Simulation summary

1. monoclinic HfO2 (P21/c), Au on Hf's site, net spin 0 μB at charge -3 and 1 μB at charge -4: HISS (remark: it has rearranged away from the named sites; one charge is never the lowest (negative U); such barriers missed their lab check, and real ones can be far lower) classical electron capture barrier at charge -3 from the configuration coordinate diagram 0.35 eV
2. diamond cubic Si (Fd-3m), defect pair of a substitutional In dopant and a substitutional Au dopant, net spin moment: 1 μB for charge +1, 2 μB for charge 0: DD-r2SCAN (remark: the spin is unsure; from an extrapolated curve; such barriers missed their lab check, and real ones can be far lower) classical hole capture barrier at charge 0 from the configuration coordinate diagram 0.19 eV
3. wurtzite GaN, Ga-on-N antisite, total magnetic moment 1 μB for q = +3 and 2 μB for q = +2, metastable configuration at q = +2: HSE (remark: one charge is never the lowest (negative U); one vibration describes it poorly; from an extrapolated curve; such barriers missed their lab check, and real ones can be far lower) classical electron capture barrier at charge +3 from the configuration coordinate diagram 0.27 eV, classical hole capture barrier at charge +2 from the configuration coordinate diagram 0.08 eV
4. 4H-SiC (P63mc), Pd on Si's site, on the hexagonal site of Si, net spin 0 μB at charge +2 and 1 μB at charge +1: HSE (remark: such barriers missed their lab check, and real ones can be far lower) classical hole capture barrier at charge +1 from the configuration coordinate diagram 0.01 eV, Marcus hole-capture barrier, q = +1 0.00 eV
5. alpha-Al2O3, Br incorporated on the O sublattice, net spin moment: 2 μB for charge +3, 1 μB for charge +2: DD-r2SCAN (remark: one charge is never the lowest (negative U); the spin is unsure; from an extrapolated curve; such barriers missed their lab check, and real ones can be far lower) classical hole capture barrier at charge +2 from the configuration coordinate diagram 0.01 eV
6. InGaZnO4 (P2/m), Hg on Ga's site, with its cations ordered, net spin 1 μB at charge 0 and 0 μB at charge -1: DD-r2SCAN (remark: such barriers missed their lab check, and real ones can be far lower) classical electron capture barrier at charge 0 from the configuration coordinate diagram 0.68 eV, Marcus barrier for electron capture in charge state 0 0.74 eV, Marcus hole-capture barrier, q = -1 0.19 eV
7. HfSiO4 (I41/amd), P on Si's site, net spin 0 μB at charge -1 and 1 μB at charge -2: DD-r2SCAN (remark: it has rearranged away from the named sites; one charge is never the lowest (negative U); from an extrapolated curve; such barriers missed their lab check, and real ones can be far lower) classical electron capture barrier at charge -1 from the configuration coordinate diagram 0.41 eV, Marcus barrier for electron capture in charge state -1 0.36 eV
8. ZrHfO4 (Pc), vacancy on the Zr sublattice, net spin moment: 1 μB for charge -1, 0 μB for charge -2: r²SCAN (remark: the host also self-traps holes; from an extrapolated curve; such barriers missed their lab check, and real ones can be far lower) classical hole capture barrier at charge -2 from the configuration coordinate diagram 0.00 eV, Marcus hole-capture barrier, q = -2 0.01 eV